Q: What does DFT (PBE) give for Nb2ZnCdS7 (C2, No. 5)?
A: The direction-averaged hole mass m_h (harmonic mean) is 0.588 m0.

Task: estimate the DFT-LDA result for MoSeTe (P63mc).
Answer: direction-averaged hole mass m_h (harmonic mean) 1.018 m0

Q: What does r2SCAN meta-GGA give for AgSrSBr (P4/nmm, No. 129) (remark: doubtful)?
A: The direction-averaged hole mass m_h (harmonic mean) is 1.220 m0.

Q: What does DFT (PBE) give for Zn2Cd3Mg3S8 (C2/m, No. 12)?
A: The direction-averaged hole mass m_h (harmonic mean) is 0.552 m0.

Q: What does DFT (PBEsol) give for LaLuAl2O6 (I-42m) (+2% biaxial strain in the (001) plane) (remark: doubtful)?
A: The direction-averaged hole mass m_h (harmonic mean) is 1.247 m0.

Task: estimate the DFT (PBEsol) result for GaInScN3 (P3m1, No. 156) ((10-10) in-plane biaxial strain of -1.6%) (remark: doubtful).
Answer: direction-averaged hole mass m_h (harmonic mean) 0.675 m0

Task: estimate the r2SCAN meta-GGA result for Al2In3Sc2N7 (R3m, No. 160) (under uniaxial strain of +1.5% in the [0001] direction).
Answer: direction-averaged hole mass m_h (harmonic mean) 0.606 m0, E_strained − E_unstrained 3.019 meV atom⁻¹ and tension-positive uniaxial stress 6.151 GPa

Q: What does r2SCAN meta-GGA give for Ge2C3 (R-3m)?
A: The direction-averaged hole mass m_h (harmonic mean) is 0.269 m0.

Q: What does r2SCAN+D3(BJ) give for TiZrHf2O8 (C222, No. 21) (remark: doubtful)?
A: The direction-averaged hole mass m_h (harmonic mean) is 2.840 m0.

Q: What does DFT (PBE) give for YGe2TaO6 (Fm-3m, No. 225) (remark: doubtful)?
A: The direction-averaged hole mass m_h (harmonic mean) is 1.739 m0.

Task: estimate the TPSS result for rock-salt LiBr (Fm-3m) (at 0.5 GPa) (remark: doubtful).
Answer: direction-averaged hole mass m_h (harmonic mean) 0.852 m0

Task: estimate the mBJ result for NbAlO4 (P-4m2, No. 115) (P = 6 GPa) (remark: doubtful).
Answer: direction-averaged hole mass m_h (harmonic mean) 1.200 m0